DFT results

HfPt3Se8 (P2/m), sheet, 1 layer by PBE+D3(BJ) => calculated lowest direct bandgap 0.810 eV
Li4AgCl5 (I4/mmm) by PBE => mean atomic volume 19 Å³ per atom
Al3PAsSb (No. 8), neutral P on the Sb site, 36-atom cell, from the pure elements by SCAN (remark: doubtful: it includes the strain energy of another functional's geometry) => formation energy E_f -1.0 eV
PtCuAl3 (P3m1), neutral Pt vacancy, under +2% of biaxial strain in the (0001) plane, 45-atom cell, from the pure elements by LDA (remark: doubtful: it includes the strain energy of another functional's geometry) => formation energy E_f 3.5 eV